Calculated properties

Compound & System & Functional & Work function Φ [eV] \\
\hline
(10-10)-oriented hexagonal PdTe surface & t_film = 7.2 Å & HSE03 & 4.90 \\
In8 Se1 & thin film exposing the (100) face, approx. thickness 11 Å, Ga instead of the outermost In & HSE06 & 4.00 \\